formula  space group  system  functional  remark  result
ordered Al0.5Sc0.5N  C2/m  +3% biaxial strain in the (100) plane  r2SCAN meta-GGA  -  volume per atom 10.4 Å3/atom
InAl3As3P  P3m1  -  r2SCAN meta-GGA  without LO-TO splitting  top zone-centre optical mode 428 1/cm